Computed values

- ScInN2 (space group P3m1), neutral Sc vacancy (V_{Sc}) (site 2 of 3), 36-atom simulation cell: DFT-PBEsol (remark: doubtful: the moment doesn't fit the electron count, so bands are partly filled on this k-mesh) net spin moment of the cell 1.375 μB, largest spin moment on one atom 0.148 μB
- KTO (KTaO3) (space group P4/mmm), neutral Ta vacancy (V_{Ta}), in-plane strain: -1% biaxial, plane: (001), cell size: 30 atoms, μi = μi(pure element): DFT-PBEsol (remark: doubtful: it includes the strain energy of another functional's geometry) defect formation energy 18.42 eV
- Cu2GaInO4 (space group P-3m1), neutral Cu vacancy (V_{Cu}), relative to the pure elements, supercell of 32 atoms: PET-OMat-S (machine-learned potential) defect formation energy 0.87 eV
- Pt2CdIn3Zn2 (space group I4mm): DFT-PBEsol volume 17.9 Å³ per atom
- AgPS3 (space group C2/m), (110) slab, slab thickness = 22.6 Å: DFT-PBE mean distance to the nearest neighbour 2.151 Å, distance between the film's outermost nuclei 20.53 Å, shortest distance between two atoms 1.993 Å
- scandium tantalate (ScTaO4) (space group P-1), (010) slab, slab thickness = 15.3 Å: DFT-PBEsol computed smallest direct gap 2.528 eV
- AlBN2 (space group Pmc2_1), neutral N vacancy (V_{N}) (next to 2 Al and 2 B), relative to the pure elements, supercell of 64 atoms: DFT (LDA) (remark: doubtful: it includes the strain energy of another functional's geometry) defect formation energy 5.79 eV
- SnSi3 (space group P3m1): DFT (LDA) (remark: doubtful: it includes the strain energy of another functional's geometry) energy of formation 0.15 eV per atom